Calculated properties

Within MACE-MPA-0 (machine-learned potential), ZrNbTi2O8 (space group C222, orthorhombic) (+1.6% biaxial strain in the (010) plane) is found to have a cell volume per atom of 13 Å³/atom. Within LDA, InGaAl2O6 (space group Cm, monoclinic) (+0.5% uniaxial strain along [001]) is found to have a lattice parameter along the a axis of 11.30 Å, a unit cell dimension b of 2.983 Å, a unit-cell edge length c of 6.208 Å, a volumetric mass density of 5.503 g cm⁻³, a mean distance to the closest neighbouring atom of 1.871 Å and a shortest Al–neighbor distance in the first coordination shell of 1.741 Å. Within WC, TaVN2 (space group Pmm2, orthorhombic) is found to have a density of states within about 0.2 eV of the Fermi energy of 0.099 states/eV per atom. K2SeBr6 (space group Fm-3m, cubic) (+1% uniaxial strain along [110]) was studied in PBE0, where its calculated minimum direct band gap equals 3.428 eV. Within PBE, TiSi (space group Cmmm, orthorhombic) (+1.5% biaxial strain in the (001) plane) (remark: without LO-TO splitting) is found to have a highest optical phonon frequency at Γ of 349 cm^-1. Within PBEsol, BaYMn2O5 (space group P4/mmm) (-2.4% uniaxial strain along [001]) (remark: not the ground state) is found to have a lattice parameter along the a axis of 3.875 Å, a unit-cell edge length c of 7.206 Å, a volumetric mass density of 6.387 g cm⁻³, a mean distance to the closest neighbouring atom of 2.091 Å, a shortest Mn–neighbor distance in the first coordination shell of 1.946 Å and a distance from Mn to its farthest first-shell neighbor of 2.006 Å. ordered Sc0.25Ga0.75N (space group Pm, monoclinic) was studied in r2SCAN, where its cell volume per atom equals 12 Å³/atom. ceria (CeO2) (space group Fm-3m) (+3% uniaxial strain along [111]) was studied in r2SCAN, where its E(ε) − E(0) equals 5.073 meV per atom and its longitudinal stress in uniaxial tension (+) or compression (−) equals 4.202 GPa. Within PBE+U, Eu3Zn4Si4 (space group Immm, orthorhombic) is found to have a lattice parameter along the a axis of 4.253 Å, a unit cell dimension b of 4.369 Å and a unit-cell edge length c of 24.95 Å. AuMnV2O7 (space group C2) was studied in optB88-vdW, where its calculated band gap equals 0.5 eV. TaNbCN (space group P3m1, trigonal) (+1.2% biaxial strain in the (0001) plane) was studied in PBEsol, where its lattice parameter along the a axis equals 3.046 Å, its unit-cell edge length c equals 5.407 Å, its volumetric mass density equals 11.46 g cm⁻³, its mean distance to the closest neighbouring atom equals 2.208 Å, its shortest Nb–neighbor distance in the first coordination shell equals 2.204 Å and its distance from Nb to its farthest first-shell neighbor equals 2.238 Å. Within HSE06, Nb2O5 (space group Pbam, orthorhombic) is found to have a calculated band gap of 4.0 eV. Experiment gives Nb2O5 (phase not stated) a band gap of 3.4 eV (n-type). Within MACE-MPA-0 (machine-learned potential), PtCu3 (space group C2/m) (-0.75% biaxial strain in the (100) plane) is found to have an E(ε) − E(0) of 1.395 meV per atom and an average in-plane stress (tensile positive) of -2.326 GPa. ordered Hf0.25Zr0.75O2 (space group Amm2, orthorhombic) was studied in LAK, where its calculated band gap equals 4.8 eV. ordered Ta0.5Nb0.5N (space group P-6m2, hexagonal) was studied in PET-OMat-S (machine-learned potential), where its bulk elastic modulus equals 332 GPa. Ga (space group C2/c, monoclinic) was studied in PBEsol, where its density of states within about 0.2 eV of the Fermi energy equals 0.349 states/eV per atom and its relative energy E_rel (reference: I-43d structure) equals 3.45 meV per atom. Within SevenNet-0 (machine-learned potential), RbCdBr3 (space group P63mc) is found to have a relative energy E_rel (reference: Pm-3m structure) of -25.87 meV per atom. θ-Al2O3 (space group C2/m, monoclinic) (-1% uniaxial strain along [001]) was studied in PBEsol, where its low-frequency dielectric constant equals 9. In experiments on unstrained Al2O3 (corundum, R-3c), the static permittivity is 9.8 (substrate ceramic). Ge2ZrSnO6 (space group Fm-3m, cubic) was studied in PBEsol, where its electron band mass equals 0.30 m_e. Within PBEsol, a sheet of Sb2Se2Te (remark: doubtful) is found to have an electron affinity of 4.8 eV. Within r2SCAN+rVV10, anatase TiO2 (space group I41/amd) (-3% biaxial strain in the (110) plane) (remark: doubtful) is found to have a hole conductivity effective mass (directional harmonic mean) of 1.391 m_e. Experimentally, unstrained TiO2 (anatase, I41/amd) has a hole mass of 0.8 m_e (298 K). SrSnO2 (space group P4mm) was studied in rVV10, where its electron band mass equals 0.73 m_e. Within PBE, a sheet of WSSe (remark: doubtful) is found to have an electron affinity of 3.1 eV. TlGeBrI2 (space group Cm, monoclinic) was studied in PBEsol, where its average of the 12 shortest interatomic distances from the Tl site equals 4.080 Å. Pb2CdS3 (space group P-3m1, trigonal) was studied in MACE-MPA-0 (machine-learned potential), where its C44 equals 27.00 GPa, its polycrystalline Poisson's ratio ν (Hill average) equals 0.341, its longitudinal sound velocity vl (polycrystalline) equals 3.454 km s⁻¹, its isotropic aggregate VS equals 1.696 km s⁻¹ and its Debye temperature ΘD from the average sound velocity equals 194.4 K. Mo3ReS4Se4 (space group P3m1, trigonal) (at 2 GPa) was studied in PBE+D3(BJ), where its (V − V0)/V0 equals -3.295 %. Within PET-MAD-S 1.6 (machine-learned potential), ordered Hf0.5Zr0.5N (space group P-6m2, hexagonal) (+1.5% biaxial strain in the (0001) plane) is found to have a cell volume per atom of 12 Å³/atom. In3Ga2As5 (space group I-4m2) (-1.5% biaxial strain in the (100) plane) was studied in PBEsol, where its calculated band gap equals 0.0 eV. Ag2ZnSiSe4 (space group P1, triclinic) was studied in PBE, where its volumetric mass density equals 5.180 g cm⁻³, its mean distance to the closest neighbouring atom equals 2.405 Å, its lattice parameter along the a axis equals 6.918 Å, its unit cell dimension b equals 6.939 Å and its unit-cell edge length c equals 13.58 Å. Within LDA, ZrTa2TiSi4 (space group Pmm2) is found to have a cell volume per atom of 15 Å³/atom. L21 MnNi2Si was studied in PBEsol, where its spin polarization near the Fermi level equals -26.89 % and its maximum atom-resolved spin moment equals 3.206 μB. HfSi3O8 (space group C2, monoclinic) (-0.8% uniaxial strain along [001]) was studied in PBE, where its calculated band gap equals 5.1 eV.